MACE-MPA-0 (machine-learned potential) predicts that ZrLi intermetallic [Pm-3m] (with the lattice vectors of ZrRu) has a Voigt–Reuss–Hill shear modulus of 29.77 GPa, a Young's modulus (Voigt–Reuss–Hill average) of 77.33 GPa, a C11 of 82.27 GPa, a C12 of 55.01 GPa, a C44 of 49.87 GPa and a ν (Hill average) of 0.299.
PET-OMat-S (machine-learned potential) gives the iridium platinum nickel silicide IrPt2NiSi4 [Pm] a Voigt–Reuss–Hill shear modulus of 81.98 GPa and a Young's modulus (Voigt–Reuss–Hill average) of 214.1 GPa.